When the reaction O-H* + ZnMe2 → O-ZnMe* + CH4 (first ligand exchange) on α-cristobalite SiO2(101) with 4.9 single silanols per nm² (1.63 nm² cell) is calculated with HSE06-D3(BJ)//r2SCAN+rVV10, the calculated thin-slab band gap including surface states before the reaction is 7.75 eV, the pre-reaction HOMO level of the slab relative to E_vac is -9.19 eV, the lowest unoccupied orbital energy of the unreacted slab on the vacuum scale is -1.44 eV, the calculated band gap of the thin slab at the transition state (surface states included) is 5.90 eV, the calculated thin-slab band gap with surface states for the product surface after any gaseous product has desorbed is 6.55 eV and the ε_HOMO of the product slab relative to the vacuum level after removal of any volatile product is -7.85 eV.